Computed values

1. an isolated pair of neutral Tc and Pt atoms, lowest electronic state found, spin-unrestricted: scalar-relativistic r²SCAN spin-squared expectation value ⟨S²⟩ at 0.9 Å 8.76, spin-squared expectation value ⟨S²⟩ at 1 Å 3.78, spin-squared expectation value ⟨S²⟩ at 1.1 Å 3.77, spin-squared expectation value ⟨S²⟩ at 1.2 Å 0.75, spin-squared expectation value ⟨S²⟩ at 1.3 Å 0.75, spin-squared expectation value ⟨S²⟩ at 1.4 Å 0.75
2. CrSi2-type HfSn<sub>2</sub>, after r2SCAN structural relaxation: LAK ballistic conductance per unit area across the (0001) plane 0.405 ×10¹⁵ S/m², ballistic conductance per unit area across the (10-10) plane 0.483 ×10¹⁵ S/m², ballistic conductance per unit area across the (11-20) plane 0.485 ×10¹⁵ S/m², ballistic conductance per unit area across the (10-11) plane 0.464 ×10¹⁵ S/m²